Simulation summary

HSE06+D3 gives Pb_Si in orthorhombic silicon(IV) sulfide [#72] (with 10% lead) a lattice constant a of 5.556 Å, a lattice constant b of 10.20 Å, a lattice constant c of 5.669 Å, a mean distance from the doped site to its 4 nearest neighbours of 2.478 Å and a change in volume per atom of 2.321 %.

r2SCAN+D3(BJ) predicts that I_Te in Nb3Te2 [#139] (1 in every 10 substituted) has a lattice constant a of 3.497 Å, a lattice constant c of 18.27 Å, a mean distance from the doped site to its 5 nearest neighbours of 2.951 Å and a change in volume per atom of 0.548 %.

r²SCAN predicts that Co_V (site 1 of 3) in V3TiO6 [#160] (1 in every 9 substituted) has a lattice constant a of 6.064 Å, a lattice constant c of 18.05 Å, a mean distance from the doped site to its 3 nearest neighbours of 1.790 Å and a change in volume per atom of 0.028 %.

r²SCAN predicts that Ge_Sc in rock-salt scandium monosulphide (1 in every 16 substituted) has a lattice constant a of 5.224 Å, a mean distance from the doped site to its 6 nearest neighbours of 2.594 Å and a change in volume per atom of 0.855 %.

HSE gives rubidium calcium trifluoride (RbCaF3) [#127] a lattice constant a of 6.302 Å, a lattice constant c of 4.498 Å, a density of 3.394 g/cm³, a mean distance to the nearest neighbour of 2.392 Å and a shortest distance between two atoms of 2.247 Å. When RbCaF3 (cubic perovskite, Pm-3m) is measured, the density is 3.429 g/cm³ (298 K, X-ray density).

r²SCAN predicts that Ta17NiB12 [Amm2] has a lattice constant a of 9.858 Å, a lattice constant b of 8.649 Å and a lattice constant c of 8.763 Å.

r²SCAN gives Sr2Ag6In [P-3m1] a lattice constant a of 6.210 Å, a lattice constant c of 6.251 Å, a density of 7.455 g/cm³, a mean distance to the nearest neighbour of 2.930 Å and a mean distance from Sr to its 18 nearest neighbours of 3.578 Å.

r²SCAN gives Cu substituting for Ni (next to 6 Au and 6 Ni) in Ni7Au2 [P-31m] (1 in 21) a lattice constant a of 4.535 Å, a lattice constant c of 6.243 Å, a mean distance from the doped site to its 12 nearest neighbours of 2.633 Å and a change in volume per atom of 0.412 %.

r²SCAN predicts that Pb_Ga in GaZn2AgSe4 [#6] (1 in every 4 substituted) has a lattice constant a of 6.697 Å, a lattice constant b of 4.059 Å, a lattice constant c of 7.236 Å, a mean distance from the doped site to its 4 nearest neighbours of 2.914 Å and a change in volume per atom of 2.528 %.

r²SCAN gives Cl_N (site 5 of 7) in NbZr3Hf3N7 [#8] (1 in every 21 substituted) a lattice constant a of 5.607 Å, a lattice constant b of 3.237 Å, a lattice constant c of 18.53 Å, a mean distance from the doped site to its 6 nearest neighbours of 2.572 Å and a change in volume per atom of 2.552 %.

r²SCAN predicts that Al3InBAs5 [#160] has a lattice constant a of 3.962 Å and a lattice constant c of 48.99 Å.

r2SCAN+D3(BJ) predicts that I_Se (next to 3 Zr) in PtZrSe2Te2 [#156] (1 in every 8 substituted) has a lattice constant a of 3.870 Å, a lattice constant c of 12.24 Å, a mean distance from the doped site to its 3 nearest neighbours of 2.990 Å and a change in volume per atom of 2.933 %.